Calculations on TiP (space group I41md) with DFT (r2SCAN) yield a net spin moment of 0.37 Bohr magnetons per atom.
With DFT (r2SCAN), we obtain for a neutral N vacancy (site 2 of 4) in ZrTi2N3 (space group P-3m1) (48-atom host supercell) an average outward movement of the atoms coordinating the defect site of 0.078 Å and a displacement d_max of the most displaced host atom of 0.081 Å.
Calculations on the Ti2VFe (110) surface (space group P4/mmm) (4.1 Å slab) with DFT (PBEsol) yield a D(E) averaged from about 0.2 eV below to about 0.2 eV above E_F of 1.325 states/eV per atom.
With SevenNet-0 (machine-learned potential), we obtain for an I-for-Se substitution (site 2 of 4) in Pb7Se4Te3 (space group Cm) (substituted fraction x = 1/12) a substitution energy of -0.15 eV.
Calculations on V14WMo (space group Cmmm) with DFT (r2SCAN) yield a length of lattice vector a of 6.022 Å, a b-axis length of 8.484 Å and a cell parameter along the c axis of 8.489 Å.
Calculations on As substituting for Se (next to 2 Pb and 4 Sn) in PbSnSe2 (space group P-1) (1 in 12) with DFT (PBEsol) yield a substitution energy of 1.04 eV.
Calculations on a neutral N vacancy (site 1 of 4) in V3W3N4 (space group P4mm) (40-atom host supercell) with DFT (r2SCAN) yield a D(E) averaged from about 0.4 eV below to about 0.4 eV above E_F of 0.492 states/eV per atom.
With hybrid DFT (HSE06), we obtain for Sc2Co3Pt (space group R-3m) a D(E) averaged from about 0.4 eV below to about 0.4 eV above E_F of 0.420 states/eV per atom, an electron spin polarization in an energy window around E_F of -27.34 % and a largest on-site spin moment of 1.850 Bohr magnetons.
Calculations on a neutral Pd vacancy in PdNi3GeSi3 (space group Pm) (32-atom host supercell) with hybrid DFT (HSE06) yield a D(E) averaged from about 0.4 eV below to about 0.4 eV above E_F of 0.226 states/eV per atom.
With MS-B86bl, we obtain for Ba3SrFe2O9 (space group P-3m1) (remark: not the ground state) a largest on-site spin moment of 2.335 Bohr magnetons.
With PET-OMAD-S (machine-learned potential), we obtain for Sr3LiAu2Sn3 (space group R32) a highest Γ-point phonon frequency of the simulation cell of 376.0 cm^-1.
Calculations on the Nb2WMo8 (110) surface (space group C2/m) (9.3 Å slab) with DFT (r2SCAN) yield a D(E) averaged from about 0.2 eV below to about 0.2 eV above E_F of 0.805 states/eV per atom.
With hybrid DFT (HSE06), we obtain for a neutral O vacancy (next to 2 Fe) in Ba2FeTaO6 (space group P4/mmm) (30-atom supercell, elemental reference states) (remark: not the ground state; doubtful: it includes the strain energy of another functional's geometry) an E_form of 3.96 eV.
Calculations on FeCo6Ga5 (space group Cmmm) with DFT (PBEsol) yield a net spin moment of 0.47 Bohr magnetons per atom.
Calculations on the (10-10) surface of La3FeAl3Si2 (space group P-62m) (6.1 Å film) with HISS (remark: doubtful: it includes the strain energy of another functional's geometry) yield a surface energy of 0.68 J/m^2.
Calculations on Ga5BAs6 (space group Pm) with DFT (r2SCAN) yield a median energy of optical excitations of 4.360 eV.
Calculations on a Ta-for-Al substitution in WAlO4 (space group C2/m) (substituted fraction x = 1/6) with vdW-DF3-opt2 (remark: doubtful: it includes the strain energy of another functional's geometry) yield a substitution energy of 1.71 eV.
With SG4, we obtain for a Ge-for-Al substitution (3-fold site) in YAl3C3 (space group P63/mmc) (substituted fraction x = 1/24) a theoretical HOMO-LUMO energy gap ΔE_HL of 0.000 eV.
Calculations on a neutral Ga-on-Ti antisite in TiIr2Ga (space group P4/mmm) (32-atom cell) with v2-sregTM yield a D(E) averaged from about 0.4 eV below to about 0.4 eV above E_F of 0.373 states/eV per atom.
With optB88-vdW, we obtain for the Ti2NbC2N (110) surface (space group I4mm) (13.0 Å slab) (remark: doubtful: it includes the strain energy of another functional's geometry) a surface energy of 1.73 J/m^2.
Calculations on the TaV4Ga3 (100) surface (space group Immm) (8.5 Å slab) with HISS yield a D(E) averaged from about 0.2 eV below to about 0.2 eV above E_F of 0.415 states/eV per atom.
With DFT (PBEsol), we obtain for the ZrNbSb (100) surface (space group Pnma) (3.7 Å slab) (remark: doubtful) a D(E) averaged from about 0.2 eV below to about 0.2 eV above E_F of 1.143 states/eV per atom.
Calculations on a Ge-for-P substitution (next to 4 In) in In4AlP4Sb (space group I-4m2) (substituted fraction x = 1/12) with DFT (r2SCAN) yield a substitution energy of 1.24 eV.
Calculations on Mo2STe3 (space group Pmn21) with r2SCAN+rVV10 yield a formation enthalpy of -0.47 eV atom⁻¹.
Calculations on Mg2Zn8Se2TeS7 (space group Pm) with DFT (PBEsol) yield a hole effective mass (harmonic mean over directions) of 0.363 m_0 and an energy of mixing ΔE_mix (reference states: MgZn4SeTe4 and MgZn4SeS4, both in space group R3m) of 8.402 meV/atom.
Calculations on Ag2GeS3 (space group Cmc21) with hybrid DFT (HSE06) yield a formation enthalpy of -0.31 eV atom⁻¹. In experiments on Ag2GeS3 (Cmc21), the formation enthalpy is -198 kJ/mol (298 K, EMF).
Calculations on a Mo-for-Nb substitution (site 3 of 4) in Ta3Nb5P8 (space group Amm2) (substituted fraction x = 1/10) with hybrid DFT (HSE06) yield a theoretical HOMO-LUMO energy gap ΔE_HL of 0.000 eV.
Calculations on the TiCoNiCu (110) surface (space group P4mm) (6.3 Å slab) with DFT (PBEsol) yield a net spin moment of 0.11 Bohr magnetons per atom.
With DFT (r2SCAN), we obtain for TaMo3Ge7Si (space group Pm) a length of lattice vector a of 6.363 Å, a b-axis length of 3.439 Å and a cell parameter along the c axis of 8.640 Å.
With PET-OMat-S (machine-learned potential), we obtain for CaNi2In2 (space group C2/m) an isotropic shear modulus μ (Hill approximation) of 23.94 GPa, an E_VRH of 63.98 GPa, a Hill-averaged Poisson ratio of 0.336, an aggregate compressional wave velocity V_P of 3.932 km/s, an aggregate shear-wave velocity V_S of 1.954 km/s and a θ_D from elastic constants of 238.6 K.
With DFT (PBEsol), we obtain for RuCoCu2 (space group P4/mmm) a net spin moment of 0.48 Bohr magnetons per atom.
With DFT (PBEsol), we obtain for a (100) film of V3Ga2 (~10 Å thick, outermost Ga replaced by Zn) a theoretical electronic band gap of 0.00 eV.